rev-vdW-DF2 gives a ferromagnetic Ni(111) slab with one Pt-for-Ni substitution 2.0 Å below the surface a signed vertical distance of Pt above the clean slab's top atoms of -1.94 Å, a deviation of the platinum atom from the regular lattice position of 0.06 Å, a minimum Pt–Ni interatomic distance of 2.51 Å, a Bader charge of the platinum atom of -0.50 e, a ΔM_slab of -0.2 μ_B and a max. host atom displacement of 0.11 Å. rev-vdW-DF2 predicts that Pt in place of one Si atom in the top plane of the Mo/Si-terminated tetragonal MoSi2(110) surface has a signed vertical distance of Pt above the clean slab's top atoms of 0.33 Å, a deviation of the platinum atom from the regular lattice position of 0.34 Å, a minimum Pt–Mo interatomic distance of 2.63 Å, a minimum Pt–Si interatomic distance of 2.63 Å, a Bader charge of the platinum atom of -0.78 e and a max. host atom displacement of 0.04 Å. rev-vdW-DF2 gives substitutional Pt at a site 2.3 Å below the Ru(10-11) surface a signed vertical distance of Pt above the clean slab's top atoms of -2.30 Å, a deviation of the platinum atom from the regular lattice position of 0.02 Å, a minimum Pt–Ru interatomic distance of 2.60 Å, a Bader charge of the platinum atom of -0.43 e and a max. host atom displacement of 0.04 Å.